formula & case & functional & remark & shortest distance from the molecule's Ru to the surface's W [Å] & shortest distance from the molecule's C to the surface's W [Å] & elongation of the molecule's most stretched Ru-C bond on adsorption [%] & net Bader charge of the adsorbed molecule [e] \\
\hline
bare WC(0001), ending in W & bis(ethylcyclopentadienyl)ruthenium adsorbed, 0.88 nm² cell & r2SCAN+rVV10 & crowded by its periodic images; the adsorbed molecule has a nearly broken bond & 2.64 & 2.20 & 48 & -2.18 \\